Calculated properties

| crystal | method | mean phonon frequency (Ca) [cm-1] | mean phonon frequency (In) [cm-1] | mean phonon frequency (Os) [cm-1] | mean phonon frequency (O) [cm-1] |
|---|---|---|---|---|---|
| double perovskite Ca2InOsO6 | r²SCAN | 212 | 180 | 195 | 418 |